First-principles data

According to ωB97M-V//r2SCAN+rVV10, the reaction Hf* + SiCl4(g) → [1 Si in Hf's place]* + HfCl4(g) at a top Hf atom (originally bonded to 6 O) on clean m-HfO2(-111) (surface unit cell of 1.31 nm²) (remark: not checked against measurements) has an energy change of the conversion reaction of 1.24 eV.